With PBEsol, we obtain for the (100) facet of Ta-Rh compound TaRh8 [I4/mmm] (slab thickness = 8.1 Å) a surface energy γ of 2.8 J m⁻².
Calculations on a sheet of Sn2PtS6 [C2/m] (2 layers) with r2SCAN+D3(BJ) yield a valence band maximum below the vacuum level of 6.6 eV.